Calculated properties

Q: What does DFT-r2SCAN give for the Ru_Al-H_i pair in cubic aluminum [Fm-3m] (cell with 108 lattice sites, defect–defect distance 1.68 Å, 4 bridging host atoms, H 5-fold coordinated to Al)?
A: The d_min(H-Al) is 2.05 angstrom.

Q: What does DFT-r2SCAN give for interstitial H in Al3Sc [Pm-3m] (another low site, H next to 3 Al and 1 Sc, 1.72 Å from the nearest ideal Al site)?
A: The d_min(H-Al) is 1.84 angstrom and the d_min(H-Sc) is 1.92 angstrom.

Q: What does DFT-r2SCAN give for H trapped at a vacancy of Cu in CuAl2 [I4/mcm] (H next to 2 Al)?
A: The d_min(H-Al) is 1.66 angstrom, the d(H–nearest occupied ideal Al site) is 1.41 angstrom and the separation between the hydrogen atom and the closest vacant copper lattice site is 3.5 angstrom.